{"compound": "Ru(0001), with a full layer of H in fcc hollows", "system": "surface Ru atom (bonded to 9 Ru, and to F of the adsorbate; level with the adsorbate-free surface's top heavy atom) beside reacted ClF3 (split into ClF2 (on Ru) and F (on Ru)), coverage 0.99 per nm²", "method": "PBEsol ΔSCF on r2SCAN+rVV10 geometries", "remark": "its lab check passed, but had no case like this; other products may be lower", "Fermi-referenced Ru 3d5/2 XPS binding energy calibrated to a single measured peak [eV]": 280.15, "Ru 3d5/2 relative binding energy (substrate line set to zero) [eV]": 0.15}